Simulation summary

Task: estimate the r2SCAN+rVV10 result for Ca3Al2As4 (C2/c).
Answer: volume 23.9 Å³ per atom

Task: estimate the DFT-r2SCAN result for monoclinic B5C2 (C2, No. 5).
Answer: formation enthalpy -0.06 eV/atom

Q: What does r2SCAN+rVV10 give for Zn2Sn2As3P (Cc)?
A: The net magnetization is 0.00 μB/atom.

Q: What does DFT-r2SCAN give for trigonal Ti2Li3CsF12 (P312, No. 149)?
A: The D_calc is 1.24 g/cc, the energy above the lowest-energy combination of other phases is 125 meV/atom and the atomisation energy per atom is 4.80 eV/atom.